First-principles data

W-Au compound WAu4 (space group R-3m) by PBEsol → density of states N(E) averaged over approximately EF ± 0.2 eV 0.511 states/eV per atom, GH 25.32 GPa, isotropic Young's modulus in the Voigt–Reuss–Hill (VRH) scheme 72.88 GPa, single-crystal elastic constant C11 251.4 GPa, single-crystal elastic constant C12 220.4 GPa, single-crystal elastic constant C13 148.7 GPa
C4GeSi3Ta2 (space group R3m), at 6 GPa by LDA → density of states N(E) averaged over approximately EF ± 0.2 eV 0.304 states/eV per atom